## tetragonal Ba1 Ir1 Rh1 Si2 in No. 119
r2SCAN+rVV10+SOC results
mean atomic volume: 20.2 Å³ per atom

## orthorhombic Pb4 S1 Se4 Zn1 in No. 44
PET-MAD-S 1.6 (machine-learned potential) results
mean atomic volume: 26.8 Å³ per atom

## cubic ordered Zn₀.₇₅Cd₀.₂₅O in No. 221
DFT (r2SCAN) results
mean atomic volume: 10.7 Å³ per atom

## monoclinic Al2 Ga1 In1 N4 in No. 8
DFT (PBEsol) results
mean atomic volume: 11.9 Å³ per atom

## orthorhombic Mg1 O4 Os1 in No. 30
hybrid DFT (HSE06) results
mean atomic volume: 10.7 Å³ per atom

## tetragonal Cu1 Pd2 V1 in No. 123
vdW-DF-C09 results
mean atomic volume: 13.3 Å³ per atom

## cubic B1 Ga1 Ti3 in No. 221
LAK results
mean atomic volume: 15.6 Å³ per atom

## monoclinic C3 O8 Si1 in No. 5
TM results
mean atomic volume: 8.5 Å³ per atom

## Pd5ZnAs in P4/mmm
DFT (r2SCAN) results
mean atomic volume: 15.4 Å³ per atom

## trigonal Al8 Hf1 Y3 in No. 156
MACE-MPA-0 (machine-learned potential) results
mean atomic volume: 19.6 Å³ per atom

## tetragonal Nb1 Rh2 Zn1 in No. 139
SCAN+rVV10 results
mean atomic volume: 14.3 Å³ per atom

## rhombohedral B5 Ga2 N6 P1 in No. 160
DFT (PBEsol) results
mean atomic volume: 8.2 Å³ per atom